First-principles data

According to r²SCAN+rVV10, a neutral Si atom on As's site in clean GaAs(001)-β2(2×4) (2.55 nm² cell) (remark: this method missed its lab check; a carrier lies partly on the slab's underside; may include the trapping of the dopant's carrier) has a segregation energy L7 → L1 (negative = favourable) of -0.20 eV, a segregation energy from the seventh atomic layer to the third atomic layer (a fourfold site) (negative if favourable) of -0.24 eV, a segregation energy from the seventh atomic layer to the third atomic layer (a threefold site next to one anion) (negative if favourable) of -0.32 eV and an energy change on moving the atom from the seventh to the fifth atomic layer, negative if favourable of 0.01 eV.